Calculated properties

Task: estimate the PET-OMat-S (machine-learned potential) result for MnAuZn2 (P4/mmm).
Answer: heat of formation -0.09 eV/atom

Q: What does PBEsol give for Ge2AlSi13 (#1) (far pair)?
A: The pairwise interaction energy ΔE_int (positive = repulsive) is 0.028 eV.

Q: What does r²SCAN give for Li2ZnSiGeO6 (#3)?
A: The theoretical bandgap is 3.96 eV.

Task: estimate the MACE-MPA-0 (machine-learned potential) result for Fe2GeS2Se (#7).
Answer: atomic volume 14.6 Å^3/atom

Task: estimate the PBEsol result for Zn_Ni in NiFe (#166) (1 in 16).
Answer: density of electronic states g(E) within roughly 0.4 eV on either side of the Fermi level 1.072 states/eV per atom, DOS spin polarization near EF -38.69 %, total spin magnetic moment of the cell 48.83 μB and largest single-site spin moment (m_max) 2.433 μB

Task: estimate the PBE result for the (100) surface plane of Sr2TiSnO6 (#87) (11.3 Å film).
Answer: ionization potential 6.19 eV

Task: estimate the PBE result for the (100) surface plane of CuBiSCl2 (#63) (4.0 Å film).
Answer: conduction band minimum below the vacuum level 4.45 eV

Task: estimate the PBEsol result for Hg4TeSe3 (#215).
Answer: atomic volume 30.4 Å^3/atom